DFT (PBEsol) run on hydroxylated (0001) surface of hexagonal La2O3 with 10.0 OH groups per square nanometer, band of the symmetric La-O stretch of OH bonded to Hf and two La (mixed with the antisymmetric La-O stretch of O bonded to Hf and three La; skeletal bend at Hf bonded to two Cl and four O; one mode per cell) at the reacting site after the step O-HfCl3* + H2O → O-HfCl2(OH)* + HCl (earlier: HfCl4 binds at O-H and loses Cl as HCl), simulation cell of 1.2 nm² (remark: not checked against measurements; one of several forms of this termination; the product may have lower forms; less sure, as it couples to atoms that were held; rough, from few k-points) finished: I_IR per cell (in-plane, x + y) = 63 km/mol
hybrid DFT (HSE06) run on germanium vacancy (V_Ge) in the vicinity of the Ge(001)-Al2O3 interface, 4.7 Å inside the Ge from Ge/Al2O3 interface 1 (top (001) face of Ge), site with 4 bonds to Ge (remark: one site in one model; one charge is only metastable; includes a wider rearrangement of the stack; not converged with the cell's size; this method missed its lab check) finished: ε_vert(-3→-4) − E_V(Ge) = 0.99 eV, structural relaxation energy after vertical charging, q = -3 to q = -4 = 0.11 eV, ε_vert(-4→-3) − E_V(Ge) = 0.77 eV, structural relaxation energy after vertical charging, q = -4 to q = -3 = 0.10 eV, mass-weighted displacement ΔQ between charge states -3 and -4 = 2.0 amu^½ Å
DFT (r2SCAN) run on a-GaZnO (Ga:Zn = 1:2), O atom (bonded to 4 Zn; 3.09 Å from the defect) at an O vacancy (charge 0; the missing O was bonded to 1 Ga and 2 Zn; nearest metals Zn at 1.3 Å, Ga at 1.6 Å, Zn at 1.7 Å, Zn at 3.4 Å and Ga at 3.5 Å) (remark: such values missed their lab check; a learned potential made the glass) finished: C_Q(¹⁷O) = 1.88 MHz, quadrupolar asymmetry parameter η_Q = 0.66
ωB97M-V//ωB97X-D3(BJ) run on pre-reaction complex of the gas-phase ligand exchange Ga(CH3)3 + SiCl(CH3)3 → Ga(CH3)2Cl + Si(CH3)4, singlet state (remark: not checked against measurements) finished: H − H(separated reactants) at 298 K = -26.7 kJ mol⁻¹